First-principles data

Task: estimate the HSE06 (relaxed in HSE06) result for interstitial fluorine in low-density amorphous InGaZnO<sub>4</sub> (4.75 g/cm³) (fluoride site at q = -1, F–In bond lengths 2.16 and 2.24 Å, Fermi level at the CBM, referenced to ½F<sub>2</sub>) (remark: a learned potential made the glass; not checked against measurements; one site in one model).
Answer: formation energy of the defect in the -1 charge state -3.37 eV

Q: What does r²SCAN+rVV10//rev-vdW-DF2 give for CICO adsorbed on Ru(0001) (remark: the same calculation in rev-vdW-DF2 missed its lab check; some starts fell apart, so it may be short-lived)?
A: The reaction energy of formation from gaseous H<sub>2</sub>O, CH<sub>4</sub>, HI and H<sub>2</sub> is 5.81 eV.